Simulation summary

## Cs2Pt3S4 (space group Fmmm)
r2SCAN+rVV10 results
mean phonon frequency (Cs): 59 cm-1
mean phonon frequency (Pt): 115 cm-1
mean phonon frequency (S): 276 cm-1